First-principles data

Crystal	Space group	Method	Real part of the dielectric function at 633 nm	Imaginary part of the dielectric function at 633 nm
TiMnFe	Imma	r2SCAN meta-GGA	-3.1	31
Sr2Ca2In2N	I41/amd	r2SCAN meta-GGA	-0.83	20